DFT results

Q: What does ωB97M-V//r2SCAN+rVV10 give for HfCl4 adsorbed on a full inhibitor layer of trimethoxy(phenyl)silane (bound by SiPh(OMe)3 + H* → SiC8H11O2* + CH4O; 2.1 per nm²) on amorphous SiO2 surface with an OH density of 4.1 nm⁻² (1.45 nm² surface unit cell) (remark: not checked against measurements; one patch of a glass that a learned potential made; the slab has a lower form)?
A: The adsorption energy for molecular (undissociated) adsorption, negative if favourable is -1.64 eV.